Calculated properties

Crystal; Space group; Case; Method; Remark; Adsorption height of N relative to the highest film atom [angstrom]; Closest contact distance from adsorbed nitrogen to any silicon atom [angstrom]; Closest contact distance from adsorbed nitrogen to any molybdenum atom [angstrom]
MoSi2; I4/mmm; free-standing 1.19 nm thick (101) film, 12 atomic layers, both faces Si-terminated and cut 0.99 Å above the next Mo layer, with 7.4 N atoms/nm² adsorbed in an ordered layer on the top face; r2SCAN; partly reconstructed from the ideal cut; 0.38; 1.78; 2.08